| compound | system | functional | remark | energetically favoured charge state with E$_{F}$ at the top of the SnO valence band [e] | stable charge state at the CBM of SnO [e] |
|---|---|---|---|---|---|
| an O vacancy with added 2 H near the interface of amorphous Al2O3 on SnO(001) | 2.7 Å into the SnO from interface 1 | HISS | one site in one model; shallow levels aren't counted; the passivant doesn't stay bonded at the defect; includes a wider rearrangement of the stack | 3 | 2 |